Simulation summary

With r²SCAN+rVV10, we obtain for the reaction Mg-O + NH3 → Mg-NH2 + H-O of one molecule with one Mg-O bond in a-CaMgSi2O6 (at one 2.19 Å bond picked as typical, with the attacked Mg bonded to 6 O, and the leaving O to 1 Si, 2 Mg and 1 Ca at angles of 93°, 113° and 138° to the bond, with the molecule beside it, before it reacts) (remark: a learned potential made the glass; other bonds change too) a Bader charge of the attacked Mg of 1.70 e, a Bader charge of the leaving O of -1.63 e, a Bader charge of the molecule's N of -1.28 e and a Bader charge of the transferred H of 0.41 e.